Computed values

| Formula | Symmetry | Case | Method | Remark | Result |
|---|---|---|---|---|---|
| rhombohedral copper aluminum ditelluride (CuAlTe₂) | R3m | - | r²SCAN | - | DOS near EF (about ±0.2 eV) 0.053 states/eV per atom |
| tetragonal Ba1 Co2 O5 Y1 | P4/mmm | ferromagnetically ordered | MGGAC | - | DOS near EF (about ±0.2 eV) 0.349 states/eV per atom; spin polarisation near the Fermi level -57.53 %; largest single-site spin moment (m_max) 2.492 Bohr magnetons |
| cubic Cu1 Mg3 N1 | Pm3̄m | - | rSCAN | - | DOS near EF (about ±0.2 eV) 0.272 states/eV per atom |
| tetragonal copper monotelluride (CuTe) | P4₂/mnm | - | PBEsol+SOC | - | DOS near EF (about ±0.2 eV) 0.787 states/eV per atom |
| Rh5TlAl4 | P4/mmm | - | HSE | - | DOS near EF (about ±0.2 eV) 0.211 states/eV per atom |
| orthorhombic Co5 Cu1 Ni2 | Cmmm | in the Pt₂Co₅Cu lattice | r²SCAN | - | DOS near EF (about ±0.2 eV) 0.957 states/eV per atom; spin polarisation near the Fermi level -71.17 %; largest single-site spin moment (m_max) 2.078 Bohr magnetons; orbital moment m_orb of the most strongly magnetic element 0.090 Bohr magnetons |
| monoclinic Br4 In1 O1 W1 | C2/m | -4.5% isotropic strain within the (100) plane | r2SCAN+rVV10 | - | DOS near EF (about ±0.2 eV) 0.781 states/eV per atom |
| rhombohedral tantalum disulfide (TaS₂) | R3̄m | P = 4 GPa | M06-SX | - | DOS near EF (about ±0.2 eV) 0.321 states/eV per atom; average Fermi velocity 7.892 10⁵ m/s |
| tetragonal Ru3 V2 Y1 | P4/mmm | P = 3 GPa | GGA-PBEsol | - | DOS near EF (about ±0.2 eV) 0.889 states/eV per atom |
| HfCo2NiGe2 | P-4m2 | on the lattice of HfPd2NiGe2 | MS1 | - | DOS near EF (about ±0.2 eV) 0.662 states/eV per atom; spin polarisation near the Fermi level -0.89 %; largest single-site spin moment (m_max) 1.452 Bohr magnetons |
| monoclinic Ni1 P6 Sr1 | C2/m | - | WC | - | DOS near EF (about ±0.2 eV) 0.084 states/eV per atom |
| cubic Ba2 Co1 O6 U1 | Fm3̄m | - | r²SCAN | doubtful | DOS near EF (about ±0.2 eV) 0.609 states/eV per atom; spin polarisation near the Fermi level -99.12 % |
| hexagonal C1 Fe2 Ga1 | P6₃/mmc | - | optB88-vdW | not the ground state | DOS near EF (about ±0.2 eV) 0.849 states/eV per atom; spin polarisation near the Fermi level -48.35 %; largest single-site spin moment (m_max) 1.270 Bohr magnetons |
| trigonal C3 Cr2 Ta4 | P3m1 | - | r2SCAN+rVV10 | doubtful: the average over energy may be far from the value at the Fermi level itself, and can even change the other way | DOS near EF (about ±0.2 eV) 0.380 states/eV per atom |
| trigonal diniobium carbide (Nb₂C) | P3̄m1 | - | GGA-PBEsol | - | DOS near EF (about ±0.2 eV) 0.492 states/eV per atom |
| tetragonal As2 La2 O2 Ti1 Zn1 | P4̄m2 | - | LAK | - | DOS near EF (about ±0.2 eV) 0.456 states/eV per atom |